{"compound": "Nowotny–Juza ZnLiP", "method": "r²SCAN+rVV10", "shear modulus G [GPa]": 58, "modulus of elasticity [GPa]": 138}